Compound  Space group  Case  Theory  Remark  Work function [eV]  experimental value
trigonal V$_{2}$W$_{7}$  P$\bar{3}$m1  (10$\bar{1}$0) surface plane, 11.4 Å thick  DFT-HSE06  -  4.22  -
HfRhCuZn  F-43m  (110) surface, 8.7 Å film  SOGGA  -  4.43  -
Ta$_{5}$W$_{4}$Ru  -  (110)-oriented film, roughly 9 angstroms thick  DFT-PBEsol  -  4.80  -
hexagonal CaMgIn  P$\bar{6}$2m  (10$\bar{1}$0) surface plane, 13.8 Å thick  SG4  -  3.05  -
MoB  -  (100) film, about 8 Å thick, with W for the outermost Mo  vdW-DF3-opt2  -  5.04  -
monoclinic Ag$_{4}$Al$_{3}$  Cm  (010) surface plane, 5.9 Å thick  DFT-PBEsol  -  4.20  -
Ru2RhCo3  P3m1  (11-20) surface, 7.9 Å film  DFT-HSE06  doubtful  4.31  -
trigonal Au$_{6}$GeBi$_{2}$  P$\bar{3}$m1  (0001) surface plane, 11.6 Å thick  DFT-r2SCAN  -  4.84  -
tetragonal ordered Ba$_{2.5}$Ca$_{0.5}$Mg$_{2}$  P4/mmm  (101) surface plane, 8.4 Å thick  r2SCAN+SOC  -  2.55  -
tetragonal Cu$_{8}$Se  I4/mmm  (100) surface plane, 3.9 Å thick  DFT-PBEsol  doubtful: the cells may differ in a second way, such as a distortion that only some of them made, so their differences needn't come from the stated change  4.21  -
tetragonal NbRh$_{2}$Al$_{3}$  P4/mmm  (110) surface plane, 10.4 Å thick  r2SCAN+SOC  -  4.57  -
Pt4Ni  I4/m  (110) surface, 4.3 Å film  BEEF-vdW  -  5.66  -
cubic VIrCuGa  F$\bar{4}$3m  (110) surface plane, 18.9 Å thick  DFT-r2SCAN  doubtful: the cells may be in different spin or electronic states, so their differences needn't come from the stated change  4.78  -
tetragonal CrNi$_{2}$  I4/mmm  (001) surface plane, 5.3 Å thick  DFT (LDA)  -  4.31  -
Zr4ZnInC2  P-6m2  (11-20) surface, 5.0 Å film  DFT-HSE06  -  3.24  -
monoclinic NbWMo$_{2}$C$_{2}$  P2$_{1}$  (001) surface plane, 18.2 Å thick  DFT-HSE06  -  3.84  -
HfPt3Pd4  Immm  (010) surface, 6.0 Å film  DFT-r2SCAN  -  4.85  -
B2 ScZn  Pm-3m  (110) surface, 4.7 Å film  DFT-HSE06  -  3.71  -
hexagonal YPd$_{2}$Si  P6$_{3}$/mmc  (10$\bar{1}$0) surface plane, 3.7 Å thick  DFT-HSE06  -  3.52  -
hexagonal Zr$_{3}$MnAl$_{3}$Si$_{2}$  P$\bar{6}$2m  (10$\bar{1}$0) surface plane, 5.7 Å thick  DFT-r2SCAN  -  3.56  -
MgAuSb  -  (110)-oriented film, slab thickness of about 11 Å, indexed in the ordered cell, Mg atoms nearest the surface replaced with Sn  DFT-HSE06  doubtful  4.34  -
beta′-TiCu$_{4}$  -  (100) surface plane, 5.8 Å thick  DFT (LDA)  -  4.78  -
cubic tellurium  Pm$\bar{3}$m  (111) surface plane, 9.1 Å thick  DFT-PBEsol  -  4.52  Te (A8, P3121): work function 4.76 eV (photoelectric)
C14 TiZn$_{2}$  P6$_{3}$/mmc  (10$\bar{1}$0) surface plane, 13.0 Å thick  DFT-PBEsol  -  4.06  -
hexagonal Cu$_{3}$Zn  P6$_{3}$/mmc  (10$\bar{1}$0) surface plane, 8.8 Å thick  DFT-r2SCAN  -  4.67  -
rhombohedral Zr$_{6}$Mn$_{7}$  R$\bar{3}$m  (10$\bar{1}$1) surface plane, 12.5 Å thick  DFT-r2SCAN  -  3.38  -
cubic BaSrPdAg  F$\bar{4}$3m  (110) surface plane, 8.1 Å thick  DFT-r2SCAN  -  2.39  -
TiV$_{2}$  -  (110)-oriented film, roughly 9 angstroms thick  DFT-PBEsol  -  4.69  -
tetragonal NbIr$_{2}$Cu  I4/mmm  (100) surface plane, 7.9 Å thick  vdW-DF3-opt1  -  4.85  -
orthorhombic Ti$_{3}$ZnAl  Cmcm  (110) surface plane, 7.6 Å thick  MS-PBEl  -  3.51  -
tetragonal MgZr$_{2}$In  I4/mmm  (100) surface plane, 6.5 Å thick  DFT-r2SCAN  -  3.76  -
La9Ga4  I4/m  (101) surface, 9.3 Å film  DFT-HSE06  -  2.48  -